Compound	Symmetry	System	Method	Remark	Result
CaTiN₂	Pmmn, orthorhombic	-	r²SCAN+rVV10	-	calculated bandgap 1.05 eV
B20 PtAl	-	ruthenium replacing aluminum, sublattice concentration 1/16	PBEsol	-	DOS within ~0.4 eV of EF 0.374 states/eV per atom
Ta₂NbWS₈	P3m1, trigonal	selenium replacing sulfur (site 4 of 8), sublattice concentration 1/32	GAM	doubtful: the cells may differ in a second way, such as a distortion that only some of them made, so their differences needn't come from the stated change	DOS within ~0.4 eV of EF 0.490 states/eV per atom
ordered Cs₀.₂₅Rb₀.₇₅Au (112̄0)	R3̄m, rhombohedral	thickness t = 11.5 Å	AM05	-	calculated smallest valence-to-conduction band gap at the same k-point 0.980 eV
L12 TaRh₃	Pm3̄m, cubic	lead replacing tantalum, sublattice concentration 1/8	r2SCAN	-	DOS within ~0.4 eV of EF 0.610 states/eV per atom
TiMnSb	P4/nmm, tetragonal	-	MS-PBEl	-	DOS within ~0.2 eV of EF 0.520 states/eV per atom
SrBiSe₂F	P4/nmm, tetragonal	freestanding sheet, 2 layers thick	HSE06+D3	-	electron affinity χ 4.73 eV
Pt2AgSe3	P-3m1	-	LDA	doubtful: it includes the strain energy of another functional's geometry	heat of formation -0.26 eV atom⁻¹